Calculated properties

monoclinic Mg$_{3}$SSe$_{3}$Zn (Cm, no. 8); r²SCAN; Mg$_{3}$ZnSe$_{4}$–Mg$_{3}$ZnS$_{4}$ mixing energy (Cm endmembers as reference) 7.559 meV/atom